First-principles data

free-standing graphene sheet with one Kr atom on it and a V6 pore (one missing hexagon) whose 6 edge atoms are replaced by O, activated complex for permeation; r2SCAN+rVV10; separation from the middle plane of the host sheet: 0.00 Å; radial distance from the surface normal through the defect centre: 0.00 Å; Bader charge q on the Kr atom: 0.02 e; smallest separation between the guest krypton and any oxygen atom of the host sheet: 2.85 Å; in-plane dilation Δr of the opening, as the mean displacement of the closest atoms away from the guest: 0.03 Å; maximum atomic displacement Δr_max within the membrane: 0.03 Å
Cd on free-standing graphene with an O_4 divacancy (O substituting rim carbons), at the energy maximum along the penetration reaction coordinate; r2SCAN+rVV10; magnitude of z relative to the sheet midplane: 2.11 Å; Cd Bader charge: 0.31 e; shortest Cd-O distance: 2.37 Å; structural deformation energy of the sheet: 2.88 eV